First-principles data

crystal & symmetry & case & method & remark & result \\
\hline
monoclinic Sr₃Zn₂Al₇ & C2/m & neutral missing aluminum atom (VAl) (7-fold site), 36-atom cell & HSE06 & - & near-Fermi-level density of states (DOS, window half-width ≈ 0.4 eV) 0.326 states/eV per atom \\
orthorhombic Au₄AgCu₂ & Pbam & palladium dopant on a gold site (PdAu) (12-fold site), 1 in 16 & r2SCAN & - & a-axis length 5.363 Å; b lattice parameter 10.28 Å; c lattice constant 4.188 Å; mean distance between the dopant and its 12 nearest neighbours 2.827 Å; change in average atomic volume -0.679 % \\
tetragonal yttrium disilicide & - & rhodium dopant on a silicon site (RhSi), 1 in 20 & r2SCAN+SOC & doubtful: it includes the strain energy of another functional's geometry & substitution energy -3.12 eV \\
tetragonal CuAlSe₂ (copper aluminum diselenide) & P4₂/m & cadmium dopant on a copper site (CdCu), 1 in 8 & LDA & doubtful: it includes the strain energy of another functional's geometry & substitution energy 0.62 eV \\
CuPt-ordered Ga2PAs & R3m & (11-20) surface, 3.9 Å film & r2SCAN & - & ⟨dNN⟩ 2.318 Å; slab thickness d between the centres of the outermost atoms 2.560 Å; minimum atomic pair distance r_min 2.281 Å \\
tetragonal MgZr₂Ir₃(110) surface & P4/mmm & 9.3 Å film & r2SCAN & - & ⟨dNN⟩ 2.692 Å; slab thickness d between the centres of the outermost atoms 7.280 Å; minimum atomic pair distance r_min 2.605 Å \\
TlHCl2 & P21/m & - & rVV10 & - & cell volume per atom 25.3 Å³ per atom \\
rhombohedral LiLuTe₂ & R3̄m & - & HSE06 & - & calculated minimum direct band gap 3.175 eV; hole effective mass (harmonic mean over directions) 0.354 mₑ \\